Calculated properties

rhodium (100) surface, bare before adsorption, with 3.5 × 10¹⁴ S atoms/cm² adsorbed, 1.15 nm² cell; r2SCAN+rVV10 (remark: from a provisional projection; its electronic state is in doubt); average S–Rh ICOHP of added S bonded to 4 Rh -2.76 eV; mean ICOBI per S–Rh bond, added S with 4 Rh neighbours 0.44